First-principles data

Compound, Space group, Functional, Result
Zr2Ag2GeSiAs2, "P-4m2, no. 115", r²SCAN, interband ε2 (0.5 eV) 27; interband ε2 (0.75 eV) 22; interband ε2 (1 eV) 23; interband ε2 (1.25 eV) 22; interband ε2 (1.5 eV) 23; interband ε2 (2 eV) 20
yttrium orthoborate, "Pnma, no. 62", r²SCAN, mean Bader charge (Y) 2.33 e; mean Bader charge (B) 2.42 e; mean Bader charge (O) -1.58 e
CoMnAlO4, P4122, r²SCAN+U, largest spin moment within a sphere 3.36 μB; best other order less best altermagnet -1.5 meV per magnetic atom
cesium tetraperoxotungstate(VI), "P21/c, no. 14", r²SCAN, "electrons per atom (filled shells, Cs 5p) 6.0; band centre from the valence band top (filled shells, Cs 5p) -6.72 eV; electrons per atom (filled shells, W 5d) 2.9; band centre from the valence band top (filled shells, W 5d) -4.46 eV; electrons per atom (filled shells, O 2p) 4.4; band centre from the valence band top (filled shells, O 2p) -3.53 eV"